First-principles data

Calculations on K2NiBr4 (space group I4/mmm) with AM05 yield a magnetic moment of 0.1 μ_B/atom. Calculations on Sn2MnTe4 (space group C2/m) (spins up-up-down) with DFT (LDA) yield a magnetic moment of 0.2 μ_B/atom. With EV93, we obtain for C14H20CuF12N2O2 (space group P2/c) a magnetic moment of 0.0 μ_B/atom. Calculations on the Ni-Rh-Pd compound NiRh7Pd2 (space group C2) (+1.6% biaxial strain in the (001) plane, other dimensions held) with DFT (PBEsol) yield a magnetic moment of 0.1 μ_B/atom. Calculations on Na2SrMnP2O8 (space group P-3m1) with revTPSS yield a magnetic moment of 0.4 μ_B/atom. With HISS, we obtain for the W-Mo-Co compound W2Mo5Co (space group Pmmm) a magnetic moment of 0.3 μ_B/atom. Calculations on BaIrGeO6 (space group P312) with PBEsol+SOC yield a magnetic moment of 0.2 μ_B/atom. Calculations on the Pt-Ni compound Pt7Ni (space group Fm-3m) (-3% uniaxial strain along [111]) with DFT (PBEsol) yield a magnetic moment of 0.2 μ_B/atom. Calculations on CrMo2O8 (chromium molybdenum oxide) (space group P-3m1) (on the lattice of WMo2O8) with DFT (LDA) yield a magnetic moment of 0.2 μ_B/atom. Calculations on the Hf-Ti-Au compound HfTiAu2 (space group C2/m) (+3.6% uniaxial strain along [100]) with HISS yield a magnetic moment of 0.4 μ_B/atom. Calculations on Sr2IrO4 (space group I4/mmm) with DFT (r2SCAN) yield a magnetic moment of 0.1 μ_B/atom. As measured, Sr2IrO4 (I41/acd) has a saturation moment per atom of 0.02 μB (weak ferromagnetic net moment from canted spins). Calculations on the Gd-Ni-Ga-Al compound GdNi4Ga2Al (space group R-3m) with PBEsol+SOC yield a magnetic moment of 0.9 μ_B/atom. Calculations on V5Ru4Co (space group P4/mmm) with DFT (PBEsol) yield a magnetic moment of 0.2 μ_B/atom. With DFT (r2SCAN), we obtain for the Gd-Y-Cd compound Gd3YCd12 (space group P-6m2) a magnetic moment of 1.4 μ_B/atom. Calculations on Re3 S3 Se2 Te1 (space group P3m1) with DFT (LDA) yield a magnetic moment of 0.0 μ_B/atom. With DFT (PBEsol), we obtain for Fe4CoNi2 (space group Fmm2) (+3% biaxial strain in the (001) plane, other dimensions held) a magnetic moment of 1.9 μ_B/atom. Calculations on the Mn-Fe-Ni compound MnFeNi4 (space group Pmmm) with DFT (r2SCAN) yield a magnetic moment of 1.4 μ_B/atom. Calculations on HfVSn2S8 (hafnium vanadium tin sulfide) (space group P3m1) (+1% biaxial strain in the (0001) plane, other dimensions held) with rev-vdW-DF2 yield a magnetic moment of 0.1 μ_B/atom. Calculations on Al10 Nb1 Ni2 Ta1 Ti2 (space group I4/mmm) with hybrid DFT (HSE06) yield a magnetic moment of 0.3 μ_B/atom. With vdW-DF-cx, we obtain for the Ta-Mn-Ga compound TaMn2Ga (space group P4/mmm) (+2.4% biaxial strain in the (001) plane) a magnetic moment of 0.5 μ_B/atom. With DFT (PBEsol), we obtain for the Mn-Al-Ga compound Mn2Al3Ga3 (space group C222) (+1.2% biaxial strain in the (001) plane) a magnetic moment of 0.5 μ_B/atom. Calculations on the Mg-Y-Fe compound Mg3Y4Fe2 (space group P2/m) with MS-B86bl yield a magnetic moment of 0.3 μ_B/atom. With DFT (r2SCAN), we obtain for LaEuMn2O6 (lanthanum europium manganese oxide) (space group P4/mmm) a magnetic moment of 1.4 μ_B/atom. With hybrid DFT (HSE06), we obtain for AgCr4MnSe8 (space group F-43m) (-0.8% biaxial strain in the (001) plane) a magnetic moment of 1.1 μ_B/atom. Calculations on the Mn-Fe-Pd-Ni compound MnFePdNi9 (space group P4mm) with DFT (r2SCAN) yield a magnetic moment of 1.1 μ_B/atom. Calculations on ScVTa2O8 (space group P2) (+3% biaxial strain in the (001) plane) with DFT (LDA) yield a magnetic moment of 0.2 μ_B/atom. Calculations on UNCl (space group P4/nmm) (+3% uniaxial strain along [001], other dimensions held) with hybrid DFT (HSE06) yield a magnetic moment of 0.7 μ_B/atom. With hybrid DFT (HSE06), we obtain for CmCl3 (space group P6_3/m) a magnetic moment of 1.8 μ_B/atom. Calculations on S2 Se6 Sn3 V1 (space group P3m1) with MGGAC yield a magnetic moment of 0.1 μ_B/atom. With DFT (PBEsol), we obtain for the Ti-Rh-Co-Pb compound TiRhCoPb (space group F-43m) (remark: not the ground state) a magnetic moment of 0.4 μ_B/atom. Calculations on the Ti-Co-Pt-Al compound TiCoPtAl (space group F-43m) with OFR2 yield a magnetic moment of 0.5 μ_B/atom. With v2-sregTM, we obtain for InVF6 (indium vanadium fluoride) (space group Fm-3m) a magnetic moment of 0.2 μ_B/atom.